Calculated properties

* α-cristobalite SiO2(101) with 2.4 OSiMe3 and 2.4 OH per nm², O atom (in CH2O2; bonded to H and C; donating an H bond to O) of reacted HCOOH (turned into C2H5O2 (with CH3 from the slab, on Si)), coverage 0.61 per nm²: PBEsol ΔSCF on r2SCAN+rVV10 geometries (remark: its lab check passed, but had no case like this; one of several forms of this termination; other products may be lower) binding energy Eb of the oxygen 1s level with respect to the vacuum level of the surface without adsorbates (calibrated to one measured line) 537.64 eV, O 1s chemical shift referenced to the substrate's own O 1s line 0.42 eV
* pristine (-111) facet of m-HfO2, O atom (bonded to H and C, and to Hf of the surface) of intact adsorbed acetic acid, θ = 0.76 nm⁻²: r2SCAN ΔSCF on r2SCAN+rVV10 geometries (remark: its lab check passed, but had no case like this; at best metastable, as a reacted form is lower) binding energy Eb of the oxygen 1s level with respect to the vacuum level of the surface without adsorbates (calibrated to one measured line) 538.08 eV, O 1s chemical shift referenced to the substrate's own O 1s line 2.60 eV, O 1s initial-state shift vs. the substrate line 1.40 eV, final-state term of ΔEB(O 1s) relative to the substrate peak 1.20 eV